DFT results

At the DFT (PBE) level, a 2D form of NbSSe shows a density of electronic states g(E) within roughly 0.2 eV on either side of the Fermi level of 0.971 states/eV per atom.

At the DFT-LDA level, ReNbS2Se2 (space group No. 160) (+3% biaxial strain parallel to (0001)) (remark: doubtful: the average over energy may be far from the value at the Fermi level itself, and can even change the other way) shows a density of electronic states g(E) within roughly 0.2 eV on either side of the Fermi level of 0.655 states/eV per atom.

At the RPBE level, alpha-zirconium (space group No. 194) shows a density of electronic states g(E) within roughly 0.2 eV on either side of the Fermi level of 1.023 states/eV per atom and an average Fermi velocity of 3.262 10⁵ m/s.

At the r²SCAN+rVV10 level, VBiSe4 (space group No. 187) shows a density of electronic states g(E) within roughly 0.2 eV on either side of the Fermi level of 0.433 states/eV per atom, a spin polarization near the Fermi level of 21.81 % and a max. atomic spin moment ms of 1.269 Bohr magnetons.

At the r²SCAN+rVV10 level, SnMoSTe3 (space group P3m1) (on the lattice of TiMoSTe3) shows a density of electronic states g(E) within roughly 0.2 eV on either side of the Fermi level of 0.431 states/eV per atom.

At the DFT (PBE) level, KBiNb2O6 (space group P4/mmm) shows a density of electronic states g(E) within roughly 0.2 eV on either side of the Fermi level of 0.436 states/eV per atom.

According to LAK, ZnNiLa2Sb4 (space group No. 115) (at 4 GPa) has a density of electronic states g(E) within roughly 0.2 eV on either side of the Fermi level of 0.298 states/eV per atom.

At the r2SCAN meta-GGA level, Sn2Ag3Li3 (space group No. 25) (-3% biaxial strain parallel to (001)) shows a density of electronic states g(E) within roughly 0.2 eV on either side of the Fermi level of 0.274 states/eV per atom.

At the r2SCAN meta-GGA level, Ta2AsP (space group Imm2) (+4.5% uniaxial strain along [010], other dimensions held) (remark: doubtful: the average over energy may be far from the value at the Fermi level itself, and can even change the other way) shows a density of electronic states g(E) within roughly 0.2 eV on either side of the Fermi level of 0.131 states/eV per atom.

According to DFT (PBE), CuNiLi2O4 (space group No. 119) has a density of electronic states g(E) within roughly 0.2 eV on either side of the Fermi level of 0.320 states/eV per atom.

At the DFT-LDA level, RuCoB (space group Fmmm) shows a density of electronic states g(E) within roughly 0.2 eV on either side of the Fermi level of 1.052 states/eV per atom, a spin polarization near the Fermi level of -22.90 % and a max. atomic spin moment ms of 1.101 Bohr magnetons.

At the r2SCAN meta-GGA level, NbHfO4 (space group No. 115) shows a density of electronic states g(E) within roughly 0.2 eV on either side of the Fermi level of 0.664 states/eV per atom.

According to DFT (PBEsol), ZnCuSSe (space group No. 156) (+2% biaxial strain parallel to (10-10)) has a density of electronic states g(E) within roughly 0.2 eV on either side of the Fermi level of 0.491 states/eV per atom and an average Fermi velocity of 3.794 10⁵ m/s.

At the DFT (PBE) level, Ta2PdS6 (space group C2/m) shows a density of electronic states g(E) within roughly 0.2 eV on either side of the Fermi level of 0.133 states/eV per atom.

At the DFT (PBE) level, SnCd3S4 (space group No. 166) (fixed Cd3GeS4 cell) shows a density of electronic states g(E) within roughly 0.2 eV on either side of the Fermi level of 0.152 states/eV per atom.

According to r2SCAN meta-GGA, Cr3Ge (space group No. 221) (-2.25% biaxial strain parallel to (111)) (remark: doubtful: the average over energy may be far from the value at the Fermi level itself, and can even change the other way) has a density of electronic states g(E) within roughly 0.2 eV on either side of the Fermi level of 1.154 states/eV per atom.